{"formula": "Ca3ScAlSi3O12", "sg": "Ia-3", "xc": "r2SCAN+U", "shear modulus [GPa]": 93, "Young's modulus [GPa]": 233}
{"formula": "Fe5Pt", "sg": "Cmmm", "case": "(112) surface", "xc": "r2SCAN meta-GGA", "surface energy [J/m²]": 2.55}
{"formula": "RbSnTe2", "sg": "I4/mcm", "xc": "r2SCAN meta-GGA", "bulk modulus [GPa]": 17}
{"formula": "α-Bi2Mo3O12", "case": "Ca(Bi) defect", "xc": "r2SCAN, against HSE06's band edges", "defect's acceptor level, above the valence-band top [eV]": 0.48}
{"formula": "BaCuTe2", "sg": "P4/nmm", "case": "(113) surface", "xc": "r2SCAN meta-GGA", "surface energy [J/m²]": 0.33}
{"formula": "Al6O12SeSr4", "sg": "I-43m", "xc": "HSE06 hybrid DFT", "volume [Å³ per atom]": 17.6}
{"formula": "GaGeHSr", "sg": "P3m1", "xc": "r2SCAN+rVV10", "density [g/cm³]": 5.08, "energy above competing phases [meV/atom]": -51, "cohesive energy [eV/atom]": 3.45}
{"formula": "AuBaGa", "sg": "P63/mmc", "xc": "r2SCAN meta-GGA", "volume [Å³ per atom]": 28.5}
{"formula": "Ga3Nb12O36Sb", "sg": "Cm", "case": "start: r²SCAN", "xc": "GW (G0W0@r2SCAN)", "calculated band gap [eV]": 3.57}
{"formula": "NaO4ScSn", "sg": "Pmc21", "xc": "r2SCAN meta-GGA", "electronic permittivity by r2SCAN": 3.79}
{"formula": "Bi6O12Sb (10-10) surface", "sg": "R-3", "xc": "r2SCAN meta-GGA", "work function [eV]": 5.28}
{"formula": "NASICON-type As3NaO12Ti2", "case": "neutral Vac(O) defect, O-rich", "xc": "r2SCAN meta-GGA", "formation energy [eV]": 2.28}
{"formula": "BiInNb6 (100) surface", "sg": "Pm-3", "xc": "r2SCAN meta-GGA", "remark": "on the Nb side of (100), next to Nb", "energy of H2O's fragments side by side in r2SCAN [eV]": -2.49}
{"formula": "B3Mo (10-11) surface", "sg": "R-3m", "xc": "GGA-PBEsol", "work function [eV]": 5.87}
{"formula": "MnPt2Ti", "sg": "P4/mmm", "xc": "r2SCAN meta-GGA", "largest atomic moment [μB]": 3.65, "magnetisation [T]": 0.57, "size of the spin polarisation at Fermi level [%]": 93, "lead of parallel spins over the best other order [meV per magnetic atom]": 173}
{"formula": "Ga2ScZn", "sg": "P4/mmm", "xc": "DFT-LDA", "net magnetic moment [μB per atom]": 0.00}
{"formula": "HIn4Sr9", "sg": "I4/m", "xc": "r2SCAN+rVV10", "elongation of the equilibrium shape": 1.01, "flatness of the equilibrium shape": 1, "share of the equilibrium shape on its main form of face [%]": 26, "mean surface energy of the equilibrium shape [J/m²]": 0.65, "formation energy of a 5 nm particle [eV per atom]": -0.258, "sphericity of the equilibrium shape": 0.97}
{"formula": "O3Pb2", "sg": "P21/c", "xc": "G0W0@r2SCAN (with r2SCAN's spin-orbit coupling added)", "calculated least direct gap by G0W0 with spin-orbit coupling [eV]": 2.29, "calculated excess of the least direct gap over the band gap by G0W0 with spin-orbit coupling [eV]": 0.10}
{"formula": "double perovskite MgO6Sr2W (100) surface", "sg": "I4/m", "xc": "r2SCAN meta-GGA", "surface energy [J/m²]": 1.23}
{"formula": "V2MoRu", "sg": "Fm-3m", "xc": "r2SCAN+rVV10", "calculated band gap [eV]": 0.00}
{"formula": "GaSr2", "sg": "Pnma", "xc": "r2SCAN+rVV10", "density [g/cm³]": 3.45, "energy above competing phases [meV/atom]": 8, "cohesive energy [eV/atom]": 2.64, "states at Fermi level [per eV per atom]": 0.46}
{"formula": "Ga2Se3", "sg": "P61", "xc": "r2SCAN meta-GGA", "net magnetic moment [μB per atom]": 0.00}
{"formula": "SrMg24Zn7S32", "sg": "P-43m", "xc": "r2SCANh", "calculated band gap with spin-orbit coupling [eV]": 4.17, "density [g/cm³]": 2.51, "energy above competing phases [meV/atom]": 53}
{"formula": "Sc7Si2Te2", "sg": "Imm2", "xc": "r2SCAN meta-GGA", "elongation of the equilibrium shape": 1.29, "flatness of the equilibrium shape": 1.108, "share of the equilibrium shape on its main form of face [%]": 28, "mean surface energy of the equilibrium shape [J/m²]": 0.98, "formation energy of a 5 nm particle [eV per atom]": -0.693, "sphericity of the equilibrium shape": 0.94}
{"formula": "CdMg5S6", "sg": "P31m", "xc": "r2SCAN+rVV10", "volume [Å³ per atom]": 22.9}
{"formula": "LaLuO2", "sg": "R-3m", "xc": "r2SCAN meta-GGA", "volume [Å³ per atom]": 15.1}
{"formula": "HfO8P2Sr", "sg": "C2/m", "xc": "r2SCAN meta-GGA", "bulk modulus [GPa]": 68}
{"formula": "Hg3Mg3Sc2", "sg": "P63/mcm", "xc": "r2SCAN meta-GGA", "formation energy [eV per atom]": -0.32}
{"formula": "BHKO9P2Sc", "sg": "P-1", "xc": "r2SCAN meta-GGA", "electronic permittivity by r2SCAN": 2.64}
{"formula": "cinnabar (HgS)", "sg": "P3221", "case": "As(S) defect", "xc": "the study of a defect (r2SCAN+rVV10, against HSE06's band edges)", "defect's formation energy in mid-gap, under the growth that favours it [eV]": 0.76}
{"formula": "CuNiRuSi", "sg": "F-43m", "xc": "r2SCAN meta-GGA", "formation energy [eV per atom]": -0.29}
{"formula": "MgSi23 (310) surface", "sg": "Pm-3n", "xc": "r2SCAN meta-GGA", "remark": "perhaps lowered by a distortion", "surface energy [J/m²]": 1.13}